Calculated properties

Formula & Case & Functional & Remark & VBM relative to wurtzite, aligned at the anions [eV] & LUMO level relative to the wurtzite phase's LUMO, aligned at the anions [eV] \\
\hline
(Na, Sc)-codoped ZnO in the rocksalt structure (8.33% and 8.33% of cation sites, respectively) & zero stress, one Zn40Na4Sc4O48 special quasirandom structure (SQS) & HSE06 on r2SCAN+rVV10 geometries & not checked against measurements & -0.11 & 0.38 \\
rock salt AlN with Mg on 12.5% of the cation sites and Zr on 12.5% of the cation sites & stress-free, one quasi-random Al36Mg6Zr6N48 cell & HSE06 on r2SCAN+rVV10 geometries & not checked against measurements & 0.07 & -0.63 \\
layered-hexagonal ZnS with zero layer buckling imposed & fully relaxed cell & HSE06 on r2SCAN+rVV10 geometries & not checked against measurements & 0.08 & -0.88 \\
ZB ZnO containing 16.7% manganese (cation basis) & zero stress, one Zn40Mn8O48 special quasirandom structure (SQS) & HSE06 on r2SCAN+rVV10 geometries & not checked against measurements; an electronic state is unsure & 0.00 & -0.11 \\
Be+Sn co-substituted AlN in the zinc blende structure (cation site fractions: Be 12.5%, Sn 12.5%) & zero stress, one Al36Be6Sn6N48 special quasirandom structure (SQS) & HSE06 on r2SCAN+rVV10 geometries & not checked against measurements & -0.30 & 0.06 \\